Computed values

1. La3Nb2N6 (space group I4/mmm): DFT (r2SCAN) mean Bader charge (La) 1.88 e, mean Bader charge (Nb) 2.19 e, mean Bader charge (N) -1.67 e
2. CrTi2(PO4)3 (space group C2/c): r2SCAN+U mean Bader charge (Cr) 1.59 e, mean Bader charge (Ti) 2.34 e, mean Bader charge (P) 3.91 e, mean Bader charge (O) -1.50 e